formula  space group  theory  result  measured
Ba₃P₄  Fdd2  hybrid DFT (HSE06)  calculated band gap Eg 1.1 eV  -
MgSiO₃  R32  DD-r2SCANH  calculated band gap Eg 9.3 eV  MgSiO3 (enstatite, Pbca): band gap = 8.8 eV (300 K, normal-incidence specular reflectance)
SnCo  P6/mmm  DFT (r2SCAN)  shear modulus G 65 GPa; E 163 GPa  -
Cr₂V₂O₁₀BP  C2  DFT (r2SCAN)  net magnetization 0.0 μB per atom  -